According to r²SCAN+rVV10, the reaction N-AlEt2* + N2H4 → N-AlEt(NHNH2)* + C2H6 (co-reactant's ligand exchange; following N-H* + AlEt3 → N-AlEt2* + C2H6; the grafted Al is bonded to one N and one NH2 of the surface) on AlN(10-10) with NH2 on every surface Al and H on every surface N, one per atom (0.93 nm² supercell) has an interatomic distance of the newly created Al-N bond in the reaction product of 1.83 Å.